Within ωB97M-V//r2SCAN+rVV10 with a CCSD(T) cluster correction, the etch step (*O)3SiF + HF(g) + H2O(g) → (*O)2SiF2 + *OH + H2O(g) (HF breaking the Si-O back bond, with H2O as the proton's relay; biaxially strained by +4%) on hydroxylated α-cristobalite SiO2(101) surface with a single-silanol density of 4.9 OH/nm² (1.76 nm² cell) (remark: not checked against measurements) is found to have an E_ads of both molecules together before reaction (negative if bound) of -1.20 eV, a reaction energy from the separated reactants to the separated products of -0.27 eV, an energy of reaction from the isolated reactants to the adsorbed products, without desorption of -0.88 eV and an energy change on desorption of the gaseous product of 0.61 eV.

Within DD-r2SCAN, a vacant Zn site adjacent to Mg replacing Zn in indium gallium zinc oxide (InGaZnO4) [P2/m, No. 10] (with its cations ordered, net spin 1 μB at charge -1 and 0 μB at charge -2) (remark: one charge is never the lowest (negative U)) is found to have a ΔQ in the one-dimensional configuration coordinate diagram (-1/-2) of 4.02 amu^½ Å and a maximum ionic displacement between the -1 and -2 charge states of 0.28 Å.

The reaction Si-C + CH3OH → Si-OCH3 + H-C of one molecule with one Si-C bond in Si42C10O64 model of amorphous silicon oxycarbide containing 9 at.% carbon and no hydrogen (at one 1.97 Å bond picked for a low product, with the attacked Si bonded to 3 O and 1 C, and the leaving C to 4 Si at angles of 100°, 110° and 111° to the bond) was studied in rev-vdW-DF2 on r2SCAN+rVV10 geometries (remark: barely checked against measurements; the glass is a bond-switching model; other bonds change too; probably about 0.2 eV too low, to judge by coupled cluster on molecules; the highest of 3 saddles; the H passes by way of another atom; a higher saddle may lie on the way), where its transition-state energy relative to the gas-phase molecule and pristine glass equals 0.88 eV and its activation energy relative to the molecule's lowest-energy state next to the bond equals 1.47 eV.

an isolated In adatom at the A-type step (square microfacet) of Pt(111) was studied in DFT-PBEsol (remark: the same calculation in r2SCAN+rVV10 missed its lab check on metal adatoms), where its adsorption energy at the step foot, relative to the free atom (negative = bound) equals -4.817 eV.

Within DFT-r2SCAN, an O atom (bonded to 2 Ga and 1 Zn; 3.53 Å from the defect) at interstitial H (charge -1; as H on metal; nearest metals Ga at 1.6 Å, Ga at 2.3 Å, Ga at 2.8 Å, Ga at 2.9 Å and Zn at 3.0 Å) in Ga-Zn-O in the amorphous phase (Ga:Zn at. ratio 5:1) (remark: such values missed their lab check; a learned potential made the glass; usually not the lowest form at this charge) is found to have a nuclear quadrupole coupling constant C_Q of ¹⁷O of 5.62 MHz and a quadrupole asymmetry parameter η of 0.37.

Re replacing Al in Ga3AlP4 [P-43m, No. 215] (an ordered alloy) was studied in DFT-HSE06 (remark: spin-orbit coupling matters here, and is left out; less sure for a partly filled d or f shell), where its (0/+) donor level above the valence band equals 0.53 eV, its (0/+) donor level below the conduction band equals 1.76 eV, its (-/0) acceptor level above the valence band equals 1.89 eV and its (-/0) acceptor level below the conduction band equals 0.39 eV.

Within LDA on r2SCAN+rVV10 geometries, a free-standing (001) film of 6 cation layers cut from monoclinic (P21/c) ZrO2 (2×1 cell, bare, doped with 2 Gd for Zr and 1 O vacancy per 54 Å² cell, dopants in the second cation layer) (remark: the same calculation in r2SCAN+rVV10 missed its lab check; includes a lasting rearrangement of the host; includes the doped film's leaving its phase with the dopants in the middle) is found to have a seg. energy w.r.t. mid-slab (favorable if negative) of -0.162 eV per Gd.

Within PBEsol ΔSCF on r2SCAN geometries, N on P's site next to interstitial H in zinc-blende GaP [F-43m] (charge +1, atom: Ga with 1 N at 2.06 Å and 3 P at 2.35 to 2.40 Å, 2.1 Å from the defect) (remark: such values missed their lab check, which had only other elements; one k-point can split like atoms by about 0.3 eV) is found to have a Ga 2p core-level shift relative to the perfect crystal of 0.49 eV.

Within rev-vdW-DF2//r2SCAN+rVV10, the etch step (*N)2SiF2 + HCl(g) → (*N)SiClF2 + *NH (HCl breaking the Si-N back bond; once the site has reacted with 1 HF) on (10-10) face of beta-Si3N4 carrying 4.5 NH2 and 4.5 NH groups per square nanometer (1.32 nm² cell) (remark: r2SCAN+rVV10 missed its lab check on barriers; a higher saddle may lie on the way; the saddle covers only a later part of the step; the saddle covers only part of the step) is found to have a backward activation energy Ea,b of 1.37 eV.

Within PBEsol ΔSCF on HSE06 geometries, an O atom (bonded to 1 Si at 1.59 Å and 1 La at 2.25 Å with an angle of 143°; 3.7 Å from the defect's centre; 0.6 Å into the amorphous SiO2 from the SiO2/HfO2 interface nearest the channel's upper face) at an O vacancy with added H (charge +1; at the SiO2/HfO2 interface nearest the channel's upper face) in a stack of Si(001)/SiO2/HfO2 structure with lanthanum incorporated in the gate dielectric (remark: atoms' shifts narrowly missed their lab check; one small model of the interface; includes a wider rearrangement of the stack; atoms move off their sites) is found to have an O 1s binding energy shift with respect to the average peak position within the amorphous SiO2 on top of the channel without the defect of -1.88 eV, an initial-state part of the O 1s shift relative to the mean line inside the amorphous SiO2 on the channel's upper face without the defect of -1.35 eV and a relaxation (final-state) component of the O 1s BE shift with respect to the mean line in the undefected amorphous SiO2 on the channel's upper face of -0.53 eV.

Within PBEsol on rescaled r2SCAN geometries, a free-standing 0.47 nm thick (110) film of TaN [Fm-3m] (3 atomic layers) (remark: this method missed its lab check on elements' work functions) is found to have a workfunction ϕ of 4.41 eV.

the reaction Ir(MeCp)(chd)* → Ir(chd)* + (MeCp)* on Ir(211) precovered with 7.7 NH per nm² (1.82 nm² cell, chd: 1,3-cyclohexadiene) was studied in r2SCAN+rVV10//rev-vdW-DF2 (remark: the same calculation in rev-vdW-DF2 missed its lab check on clean surfaces' barriers; the barrier may be far too high, as the path may not begin at the reactant's lowest pose), where its ETS − E(gas-phase reactant) equals -1.81 eV.

Zn2SnO4 (P4122) with Ga on 3.12% of the Zn sites (7.7×10²⁰ cm⁻³) (periodic array of neutral dopants, site beside 6 O, at the undoped r2SCAN lattice, site symmetry 2, no spin-orbit coupling) was studied in DFT-r2SCAN (remark: not checked against measurements; another form is close in energy, and other methods may prefer it), where its free-electron-to-donor ratio n/ND equals 1.

antipolar orthorhombic (Pbca) ZrO2 with Ce on 12.5% of the cation sites (clamped to the polar phase's (001) plane at -2% biaxial strain, in its own lowest orientation, one quasi-random Zr28Ce4O64 cell) was studied in r2SCAN+rVV10, where its cell volume per cation equals 34.57 Å^3 and its average in-plane stress (positive = tensile, negative = compressive) equals -0.3 GPa.

Within HSE06 on r2SCAN geometries, an O atom (bonded to 3 Ga; to 1 In and 3 Ga without the defect; 3.48 Å from the defect) at an O vacancy holding one H (charge +1; as H on metal; the missing O was bonded to 1 In, 2 Ga and 1 Zn; nearest metals Ga at 2.0 Å, Zn at 2.1 Å, In at 2.3 Å, Ga at 2.4 Å and Ga at 3.4 Å) in amorphous indium gallium zinc oxide with an atomic ratio of In:Ga:Zn = 2:3:1 (remark: such values missed their lab check; a learned potential made the glass; includes a lasting rearrangement of the glass) is found to have a nuclear quadrupole coupling constant C_Q of ¹⁷O of 4.01 MHz.

Within DD-r2SCAN, a vacant As site adjacent to Si replacing Al in aluminium arsenide (AlAs) (in its lowest form at each charge) (remark: not checked against measurements) is found to have a (-/0) acceptor level above the valence band of 1.66 eV, a pressure derivative of the (0/-1) level position above the valence-band maximum of -26 meV/GPa and a ∂(E_CBM − ε(0/-1))/∂P of 8 meV/GPa.